Bi2O2BrCl (Imma) | vdW-DF-cx | energy of mixing from BiOBr and BiOCl in the P4/nmm structure: 6.409 meV/atom